compound; system; functional; remark; 0/-1 trap level above the In0.5Ga0.5As valence band edge [eV]; 0/-2 trap level above the In0.5Ga0.5As valence band edge [eV]; -1/-2 trap level above the In0.5Ga0.5As valence band edge [eV]
Si on As's site with added H near the interface of Al2O3 on As-terminated In0.5Ga0.5As(001); top interface Al2O3/In0.5Ga0.5As(001) with As termination, no. 1, 3.8 Å on the In0.5Ga0.5As side; HSE; "one site in one model; one charge is only metastable; the passivant doesn't stay bonded at the defect; its depth differs with its charge; this method missed its lab check"; 1.58; 1.06; 0.55